1. cubic diamond (C), complex of B at a substitutional site and Si at a substitutional site (BC–SiC), charge 0, spin 1/2, about C3v symmetry, nucleus: C with 3 C at 1.52 to 1.53 Å and 1 Si at 1.73 Å, 2.9 Å from the atom with the most spin, mean of 3 alike: HSE06 ¹³C hyperfine A-tensor eigenvalue closest to zero 2.74 MHz, ¹³C hyperfine principal value A$_{2}$ (intermediate in magnitude) 2.77 MHz, ¹³C hyperfine principal value A$_{zz}$ (largest in magnitude) 13.1 MHz, core contribution to A$_{iso}$(¹³C) -2.98 MHz
2. 4H-SiC (P63mc), Sc on Si's site next to interstitial O, 4H polytype, charge 0, spin 1/2, on the quasi-cubic site of Si, about Cs symmetry, nucleus: C with 4 Si at 1.88 to 1.89 Å, 2.87 Å from the atom with the most spin, mean of 2 alike: HSE06 ¹³C hyperfine A-tensor eigenvalue closest to zero 16.0 MHz, ¹³C hyperfine principal value A$_{2}$ (intermediate in magnitude) 16.5 MHz, ¹³C hyperfine principal value A$_{zz}$ (largest in magnitude) 30.1 MHz, core contribution to A$_{iso}$(¹³C) -4.55 MHz